Calculated properties

rVV10 gives SrBi2S4 (R-3m) an elastic constant C13 of 25.56 GPa, an elastic constant C33 of 47.97 GPa, an elastic constant C44 of 24.26 GPa and a Poisson's ratio (Voigt–Reuss–Hill average) of 0.258.

PBEsol gives B2NP (I-42d) an elastic constant C13 of 125.5 GPa, an elastic constant C33 of 462.1 GPa, an elastic constant C44 of 258.0 GPa, a Poisson's ratio (Voigt–Reuss–Hill average) of 0.146, a calculated Vickers hardness (empirical relation) of 33.96 GPa and a longitudinal wave speed c_L in a polycrystal of 12.91 km s⁻¹.